Simulation summary

rev-vdW-DF2 run on the transition state for diffusion of F into the Al-terminated θ-CuAl2(001) surface, the most weakly bound atom of an adsorbed layer of 9.6 F atoms/nm² (7 per cell), with the others left on the surface, between its most stable site on the surface and that up to 2.15 Å deep (remark: the layer reconstructs the surface, and other reconstructions may be lower; a whole plane shifted sideways, so it may depend on the slab's size; the saddle leads to a state with a displaced host atom) finished: F height above the topmost atoms of the clean surface = -0.92 angstrom, shortest d(F–Al) = 1.88 angstrom, nearest-neighbor F–F distance between this atom and the rest of the layer = 2.38 angstrom, net Bader charge of F = -1.03 e
rev-vdW-DF2 run on F at a subsurface interstitial site of Al-terminated NiAl(100), the most weakly bound atom of an adsorbed layer of 10.6 F atoms/nm² (7 per cell), with the others left on the surface, most stable site 2.15 to 4.3 Å deep finished: F height above the topmost atoms of the clean surface = -3.96 angstrom, shortest d(F–Al) = 1.85 angstrom, shortest d(F–Ni) = 2.23 angstrom, nearest-neighbor F–F distance between this atom and the rest of the layer = 5.71 angstrom, net Bader charge of F = -1.00 e
rev-vdW-DF2 run on transition state for inward diffusion of F at RhAl(110) with mixed Al/Rh termination, the most weakly bound atom of an adsorbed layer of 10.6 F atoms/nm² (8 per cell), with the others left on the surface, between its most stable site on the surface and that 2.15 to 4.3 Å deep (remark: the layer reconstructs the surface, and other reconstructions may be lower) finished: F height above the topmost atoms of the clean surface = -1.68 angstrom, shortest d(F–Al) = 1.77 angstrom, shortest d(F–Rh) = 2.15 angstrom, nearest-neighbor F–F distance between this atom and the rest of the layer = 4.17 angstrom, net Bader charge of F = -0.86 e